Calculated properties

Formula & System & Method & Result \\
\hline
decomposition of NH3* to NH2* + H* on the (0001) surface of ruthenium precovered with ethylbenzene at 1.3 molecules per square nanometer & 1.59 nm² cell, PhEt: ethylbenzene & rev-vdW-DF2 & TS N···H distance (bond cleavage) 1.56 Å; transition-state imaginary-mode wavenumber with immobile slab atoms, sign dropped 1140 cm^-1; total net Bader charge of the adsorbed species in the TS geometry -0.29 e; zero-point energy correction to the forward activation energy -0.25 eV \\
reaction Mo(N(CH3)2)(NH)* → Mo(N(CH3)2)N* + H* on Mo/N-terminated β-Mo2N(001) & - & rev-vdW-DF2 & TS N···H distance (bond cleavage) 1.50 Å; transition-state imaginary-mode wavenumber with immobile slab atoms, sign dropped 1325 cm^-1; total net Bader charge of the adsorbed species in the TS geometry -0.75 e; zero-point energy correction to the forward activation energy -0.16 eV \\
acac* + NH3* → Hacac* + NH2* on Ir(111) & Hacac: acetylacetone (enol), acac: acetylacetonate & rev-vdW-DF2 & TS N···H distance (bond cleavage) 2.09 Å; dTS(O-H), forming bond 1.01 Å; transition-state imaginary-mode wavenumber with immobile slab atoms, sign dropped 152 cm^-1; total net Bader charge of the adsorbed species in the TS geometry -0.67 e; zero-point energy correction to the forward activation energy -0.08 eV \\
*CHNH → *HCN + *H over Mo(321) & - & rev-vdW-DF2 & TS N···H distance (bond cleavage) 1.31 Å; transition-state imaginary-mode wavenumber with immobile slab atoms, sign dropped 1255 cm^-1; total net Bader charge of the adsorbed species in the TS geometry -1.34 e; zero-point energy correction to the forward activation energy -0.22 eV \\
surface reaction Ta(NH3)F(a) → Ta(NH2)F(a) + H(a) on the N termination of ε-TaN(10-11) & - & rev-vdW-DF2 & TS N···H distance (bond cleavage) 1.28 Å; transition-state imaginary-mode wavenumber with immobile slab atoms, sign dropped 1294 cm^-1; total net Bader charge of the adsorbed species in the TS geometry 0.87 e; zero-point energy correction to the forward activation energy -0.14 eV \\
Ti(NH2)I3* → Ti(HI)(NH)I2* on N/Ti-terminated TiN(100) & - & rev-vdW-DF2 & TS N···H distance (bond cleavage) 2.26 Å; dTS(I-H), forming bond 1.67 Å; transition-state imaginary-mode wavenumber with immobile slab atoms, sign dropped 497 cm^-1; total net Bader charge of the adsorbed species in the TS geometry -0.52 e; zero-point energy correction to the forward activation energy -0.21 eV \\